Computed values

Within DFT-PBEsol, Pd4Se3O in I-42m is found to have an energy of mixing ΔE_mix (reference states: PdO and PdSe, both in space group P42/mmc) of 77.26 meV per atom.